Calculated properties

At the the learned potential PET-MAD, at its own relaxed structure and not DFT's level, monoclinic MoBr$_{2}$F (C2/m) shows an equilibrium volume predicted by a machine-learned interatomic potential of 23.40 Å³/atom, a formation energy from a machine learning potential at its own optimized geometries of -1.230 eV atom⁻¹ and a formation energy with respect to competing phases, with relaxations and energies from the same ML interatomic potential of 0.0 meV atom⁻¹.

At the DFT (r2SCAN) level, tetragonal Na$_{2}$(BF$_{4}$)(BH$_{4}$) (P-42m) shows a theoretical bandgap of 6.71 eV.

According to hybrid DFT (HSE06), tetragonal Na$_{2}$BeSiO$_{4}$ (I-4) has a low-frequency dielectric constant of 7.7.

According to an optimally tuned hybrid, monoclinic MgB$_{2}$O$_{4}$ (C2/c) has a theoretical bandgap of 10.68 eV.

At the DFT (r2SCAN) level, rhombohedral SnF$_{4}$ (R3m) shows a theoretical bandgap of 3.30 eV.

According to rev-vdW-DF2, orthorhombic Bi$_{2}$S$_{2}$IBr (Pmc2$_{1}$) has a volume of 29.1 Å³/atom.

At the r2SCAN+rVV10 level, cubic Cs$_{2}$AgAsBr$_{6}$ (Fm-3m) shows a volumetric mass density of 4.81 g/cc, an energy above the convex hull of competing phases of 1 meV atom⁻¹ and an atomization energy per atom of 2.83 eV atom⁻¹.

At the DFT (r2SCAN) level, tetragonal MgNi$_{2}$P$_{2}$ (I4/mmm) shows a volumetric mass density of 5.16 g/cc, an energy above the convex hull of competing phases of 21 meV atom⁻¹, an atomization energy per atom of 4.15 eV atom⁻¹ and a density of states at the Fermi level of 0.41 per eV per atom.

According to DFT (r2SCAN), Ti7Ru4Cu4 (I4/mmm) has an E$_{f}$ of -0.51 eV atom⁻¹.

According to r2SCAN+rVV10, tetragonal NbMo$_{2}$Be (P4$_{2}$/mmc) has a highest nuclear quadrupole resonance frequency of ⁹³Nb of 23.80 MHz.

At the DFT-PBE level, orthorhombic Tl$_{2}$CuTaSe$_{4}$ (Fddd) shows a magnetic moment per atom of 0.00 μ_B/atom.

At the r2SCAN+rVV10 level, tetragonal Gd$_{2}$SnO$_{2}$Cl$_{4}$ (P4mm) shows a maximum local moment m$_{max}$ of 6.87 Bohr magnetons, a μ$_{0M}$ of 0.00 T and an energy of the lowest non-ferromagnetic order relative to the ferromagnetic state of -5 meV per magnetic atom.